First-principles data

Fe2CoNi in P4/mmm, (110) surface, 4.1 Å film
functional: DFT-PBE
average nearest-neighbor distance: 2.375 angstrom
height difference between the highest and lowest nuclei in the film: 2.195 angstrom
closest atom–atom distance: 2.366 angstrom

L12 Cu3Au(111) surface in Pm-3m, t_film = 8.6 Å
functional: DFT-PBEsol
average nearest-neighbor distance: 2.576 angstrom
height difference between the highest and lowest nuclei in the film: 6.511 angstrom
closest atom–atom distance: 2.548 angstrom

MgCdZn3S5 in R3m, (11-20) surface, 3.9 Å film
functional: DFT-PBEsol
average nearest-neighbor distance: 2.278 angstrom
height difference between the highest and lowest nuclei in the film: 2.671 angstrom
closest atom–atom distance: 2.235 angstrom

TiHfO4(110) surface in I4_1md, t_film = 9.4 Å
functional: DFT-PBEsol
average nearest-neighbor distance: 1.887 angstrom
height difference between the highest and lowest nuclei in the film: 9.016 angstrom
closest atom–atom distance: 1.803 angstrom

WMo3Se8, 2D sheet
functional: DFT-PBEsol
average nearest-neighbor distance: 2.515 angstrom
distance between the outermost atomic planes: 3.333 angstrom
length of lattice vector a: 6.533 angstrom
average distance between Mo and its 6 nearest neighbours: 2.516 angstrom
average distance between W and its 6 nearest neighbours: 2.519 angstrom

MoWSe4 in C2/m, 2D sheet, 2-layer slab
functional: PBE+D3(BJ)
average nearest-neighbor distance: 2.530 angstrom
distance between the outermost atomic planes: 9.753 angstrom
average spacing between neighboring layers: 6.391 angstrom

In2CuAgS4(100) surface in I-4, t_film = 8.4 Å
functional: DFT-PBEsol
average nearest-neighbor distance: 2.317 angstrom
height difference between the highest and lowest nuclei in the film: 8.561 angstrom
closest atom–atom distance: 2.098 angstrom

Mn2CaP2(11-20) surface in P-3m1, t_film = 3.7 Å
functional: DFT-PBEsol
average nearest-neighbor distance: 2.344 angstrom
height difference between the highest and lowest nuclei in the film: 2.066 angstrom
closest atom–atom distance: 2.230 angstrom

Al3ZnNi3Fe(110) surface in P4mm, t_film = 4.1 Å
functional: DFT-PBE
average nearest-neighbor distance: 2.466 angstrom
height difference between the highest and lowest nuclei in the film: 2.550 angstrom
closest atom–atom distance: 2.438 angstrom

Al2NiRu(110) surface in P4/mmm, t_film = 8.4 Å
functional: DFT-PBEsol
average nearest-neighbor distance: 2.483 angstrom
height difference between the highest and lowest nuclei in the film: 6.323 angstrom
closest atom–atom distance: 2.417 angstrom

Ta3CN2 in Ama2, (010) surface, 9.0 Å film
functional: DFT-PBEsol
average nearest-neighbor distance: 2.036 angstrom
height difference between the highest and lowest nuclei in the film: 8.026 angstrom
closest atom–atom distance: 1.951 angstrom

ZrCuSiAs in P4/nmm, (100) surface, 3.6 Å film
functional: DFT-PBEsol
average nearest-neighbor distance: 2.454 angstrom
height difference between the highest and lowest nuclei in the film: 2.868 angstrom
closest atom–atom distance: 2.358 angstrom